Simulation summary

When undoped GaN (cubic, F-43m) is measured, the band gap is 3.3 eV. DFT-r2SCAN gives zirconium substituting for gallium (Zr_{Ga}) in cubic gallium(III) nitride (1 in 16) a calculated width of the largest electronic gap close to EF of 2.166 eV and a calculated ε(lowest unoccupied) − ε(highest occupied) of 0.000 eV.
DFT-r2SCAN predicts that yttrium monoxide (YO) (space group R-3m) has a calculated ε(lowest unoccupied) − ε(highest occupied) of 0.000 eV.